strained cells' stresses (r2SCAN) predicts that ordered Cd0.5Zn0.5Sb0.5As0.5 in #19 (temperature: 600, bands: hse06, carriers: holes, doping: 19) has a longitudinal modulus CL as entered in AMSET of 97 GPa.

strained cells' stresses (r2SCAN+U) gives Hg2WO4 in C2/c (temperature: 600, bands: hse06, carriers: holes, doping: 19) a longitudinal modulus CL as entered in AMSET of 91 GPa.

strained cells' stresses (r2SCAN) predicts that ordered Cd0.5Zn0.5As0.5P0.5 in #19 (temperature: 600, bands: hse06, carriers: holes, doping: 19) has a longitudinal modulus CL as entered in AMSET of 119 GPa.

strained cells' stresses (r2SCAN+U+rVV10) predicts that Ca2Ni3O8 in #12 (temperature: 600, bands: hse06, carriers: holes, doping: 19) has a longitudinal modulus CL as entered in AMSET of 231 GPa.

strained cells' stresses (r2SCAN+rVV10) gives ordered Tl2SiTe2.5Se0.5 in #2 a longitudinal modulus CL as entered in AMSET of 32 GPa.

strained cells' stresses (r2SCAN) gives Ag2ZnSiTe4 in #121 (temperature: 600, bands: hse06, carriers: holes, doping: 19) a longitudinal modulus CL as entered in AMSET of 69 GPa.

strained cells' stresses (r2SCAN) predicts that ordered Hg0.25Cd0.75Sb0.75As0.5P0.75 in #1 has a longitudinal modulus CL as entered in AMSET of 64 GPa.

strained cells' stresses (r2SCAN) predicts that Zn2SnSiAs4 in I-4 has a longitudinal modulus CL as entered in AMSET of 123 GPa.

strained cells' stresses (r2SCAN+rVV10) predicts that SnTe in Pnma (temperature: 600, bands: hse06, carriers: electrons, doping: 19) has a longitudinal modulus CL as entered in AMSET of 46 GPa.

strained cells' stresses (r2SCAN) predicts that ordered Li3Sn0.5Ge0.5Sb3Te7 in #146 (temperature: 600, bands: hse06, carriers: electrons, doping: 19) has a longitudinal modulus CL as entered in AMSET of 50 GPa.

strained cells' stresses (r2SCAN) predicts that chalcopyrite silver gallium telluride (temperature: 600, bands: hse06, carriers: holes, doping: 19) has a longitudinal modulus CL as entered in AMSET of 70 GPa.

strained cells' stresses (r2SCAN) predicts that SrLa2C6 in #4 has a longitudinal modulus CL as entered in AMSET of 142 GPa.